{"compound": "SiO2 on (11-20) 4H-SiC", "system": "C atom (bonded to 1 O at 1.42 Å and 2 C at 1.53 to 1.56 Å; 0.4 Å from the defect's centre; 0.8 Å into the 4H-SiC from the interface) at a Si vacancy (charge +1; spin moment 1 μB; 0.7 Å into the 4H-SiC from the interface) in a stack", "method": "HSE06", "remark": "one small model of the interface; includes a wider rearrangement of the stack; atoms move off their sites", "IAO atomic charge of carbon in the electronic ground state [e]": 0.17}